Formula  Space group  Case  Theory  Remark  Result  experiment
orthorhombic ordered Li4Sn0.5Ge0.5O4  #38  -  WC  -  hole effective mass mh* harmonically averaged over directions 1.562 m_0  -
tetragonal TiPt2Al  #123  using the TiCu2Al cell parameters  LAK  -  theoretical Eg 0.00 eV  -
NbV4Ir  F-43m  -  DFT (r2SCAN)  -  density of states within about 0.2 eV of the Fermi energy 1.227 states/eV per atom  -
C6H6S6  P21/c  at 1.5 GPa  HSE06+D3  -  distance from C to its farthest first-shell neighbor 1.095 angstrom; relative change in volume ΔV/V0 -10.24 %  -
CaZn  Pnma  -  hybrid DFT (HSE06)  -  heat of formation -0.21 eV per atom  -
cubic HgPd2Ag  #225  -  DFT (PBEsol)  -  density of states within about 0.2 eV of the Fermi energy 0.267 states/eV per atom; Fermi-surface average of vF 8.011 10⁵ m/s  -
tetragonal InGa2  #139  -  DFT (PBEsol)  doubtful  density of states within about 0.2 eV of the Fermi energy 0.366 states/eV per atom; Fermi-surface average of vF 12.67 10⁵ m/s  -
rhombohedral Ga4NAs2Bi  #160  -  DFT (r2SCAN)  -  theoretical Eg 0.00 eV  -
rhombohedral ordered AlSb0.5As0.5  #166  -  DFT (LDA)  doubtful: the gap is so narrow that the bands may be crossed or inverted  theoretical Eg 0.02 eV  -
TiO2  P3121  -  WC  -  me* 1.16 m_0  TiO2 (anatase, I41/amd): electron mass 1 m_e (smallest effective mass, slightly oxygen-deficient)
Zr2TiSi2  P4/mbm  -  optB86b-vdW  doubtful: it includes the strain energy of another functional's geometry  heat of formation -0.86 eV per atom  -
monoclinic ordered Mg0.5Hg0.5S  #15  -  SCAN+rVV10  -  hole effective mass mh* harmonically averaged over directions 0.800 m_0  -